Calculated properties

crystal	symmetry	functional	remark	energy of mixing ΔE_mix (reference states: Ge2Si3 and C2Si3, both in space group Cm) [meV/atom]
monoclinic GeC3Si6	Cm	AM05	doubtful: it includes the strain energy of another functional's geometry	-58.24